When Te substituting for Br in Cs2NiBrCl5 in I4mm (1 in 4) is calculated with DFT (r2SCAN), the net μ_spin per cell is 3 Bohr magnetons and the maximum local spin moment is 0.836 Bohr magnetons. When the neutral Vac_Na defect in orthorhombic K2NaI3 in Immm, No. 71 (supercell size: 30 atoms) is calculated with DFT (r2SCAN) (remark: doubtful: the moment doesn't fit the electron count, so bands are partly filled on this k-mesh), the net μ_spin per cell is 0.535 Bohr magnetons and the maximum local spin moment is 0.052 Bohr magnetons. When the P_S defect in tetragonal CoAl2S4 in I4_1/amd, No. 141 (site fraction 1/16) is calculated with DFT-PBEsol (remark: not the ground state; doubtful: it relaxed to a cell whose proportions differ from the given one's by over 8%), the net μ_spin per cell is 10.89 Bohr magnetons and the maximum local spin moment is 2.098 Bohr magnetons. When the neutral Vac_Se defect (site 1 of 2) in rhombohedral RbCrSe2 in R3m, No. 160 (supercell size: 28 atoms) is calculated with DFT-PBEsol, the net μ_spin per cell is 23 Bohr magnetons and the maximum local spin moment is 3.099 Bohr magnetons.